Computed values

| compound | symmetry | system | functional | remark | result |
|---|---|---|---|---|---|
| ordered CdGeAs0.5P1.5 | C2, #5 | - | PET-MAD-S 1.6 (machine-learned potential) | - | min. optical phonon freq. at Γ (imag. as negative) 60.78 cm^-1 |
| Na2In3Br5 | C2/m, #12 | - | r2SCAN meta-GGA | - | min. optical phonon freq. at Γ (imag. as negative) 32.63 cm^-1; one-third of the trace of the high-frequency dielectric tensor 4.534; orientationally averaged refractive index in the long-wavelength limit 2.129 |
| PtSTe | F-43m | - | DFT (PBEsol) | - | min. optical phonon freq. at Γ (imag. as negative) 62.19 cm^-1 |
| MgPd2In3 | P6/mmm, #191 | - | r2SCAN meta-GGA | doubtful: two programs disagree under PBEsol | min. optical phonon freq. at Γ (imag. as negative) -59.68 cm^-1 |
| InGa2AsSb2 | P3m1, #156 | - | DFT (PBEsol) | - | min. optical phonon freq. at Γ (imag. as negative) 33.42 cm^-1 |
| MgAg2SnSSe3 | Cm, #8 | - | r2SCAN meta-GGA | - | min. optical phonon freq. at Γ (imag. as negative) 35.76 cm^-1 |
| ordered Cs1.5Rb0.5Te | P-4m2, #115 | +1.5% (001) biaxial strain | vdW-DF3-opt1 | - | min. optical phonon freq. at Γ (imag. as negative) 37.15 cm^-1 |
| Zr2WS6 | C2/m, #12 | - | rVV10 | - | min. optical phonon freq. at Γ (imag. as negative) 65.90 cm^-1 |
| wolframite InNbO4 | - | P = 8 GPa | DFT (PBEsol) | - | min. optical phonon freq. at Γ (imag. as negative) 117.6 cm^-1 |
| Nb2Pt | I4/mcm, #140 | +1.6% biaxial (001) strain at constant perpendicular cell length | DFT (PBEsol) | - | min. optical phonon freq. at Γ (imag. as negative) 86.20 cm^-1 |
| Ti2Se | P63/mmc | on the lattice of Ti2Te | DFT (PBEsol) | - | min. optical phonon freq. at Γ (imag. as negative) 82.74 cm^-1 |
| GeSSe | Pmn21, #31 | - | rVV10 | - | min. optical phonon freq. at Γ (imag. as negative) 25.65 cm^-1 |
| MgCu2SiSeTe3 | Cm, #8 | +2.25% (001) biaxial strain | HISS | - | min. optical phonon freq. at Γ (imag. as negative) 56.17 cm^-1 |
| VW2 | I4/mmm, #139 | [001], [110] shear strain component = +4.5% | optB88-vdW | - | min. optical phonon freq. at Γ (imag. as negative) 157.4 cm^-1 |
| ZrTiSnS6 | P3m1, #156 | -2% axial strain in the [11-20] direction | r2SCAN+D3(BJ) | - | min. optical phonon freq. at Γ (imag. as negative) 23.76 cm^-1 |
| CaIrPtSi2 | I-4m2, #119 | - | HSE06 hybrid DFT | - | min. optical phonon freq. at Γ (imag. as negative) 109.5 cm^-1 |
| Lu4Al3N7 | R3m | - | r2SCAN meta-GGA | - | min. optical phonon freq. at Γ (imag. as negative) 54.07 cm^-1 |
| Sn2BiSbTe5 | R3m, #160 | - | r2SCAN+rVV10 | - | min. optical phonon freq. at Γ (imag. as negative) 24.58 cm^-1 |
| LaTaN2O | Ima2 | - | r2SCAN meta-GGA | - | min. optical phonon freq. at Γ (imag. as negative) 46.62 cm^-1; one-third of the trace of the high-frequency dielectric tensor 8.588; orientationally averaged refractive index in the long-wavelength limit 2.931 |
| HfSn3SSe7 | P3m1, #156 | +2.4% biaxial (0001) strain at constant perpendicular cell length | rVV10 | - | min. optical phonon freq. at Γ (imag. as negative) 12.86 cm^-1 |
| LuZn2SbSO5 | P1, #1 | - | DFT (PBEsol) | - | min. optical phonon freq. at Γ (imag. as negative) 87.82 cm^-1 |
| wurtzite MgTe | P63mc, #186 | uniaxial strain ∥ [11-20]: -3%, transverse dimensions constant | BLYP | - | min. optical phonon freq. at Γ (imag. as negative) 46.04 cm^-1 |
| KAuSe2 | P4/mbm, #127 | -3% (100) biaxial strain | optB88-vdW | - | min. optical phonon freq. at Γ (imag. as negative) 28.13 cm^-1 |
| ordered Mg0.5Hg0.5S | R-3m, #166 | - | DFT (PBEsol) | - | min. optical phonon freq. at Γ (imag. as negative) 82.87 cm^-1; one-third of the trace of the high-frequency dielectric tensor 6.034; orientationally averaged refractive index in the long-wavelength limit 2.457; Δn (ne − no) 0.908 |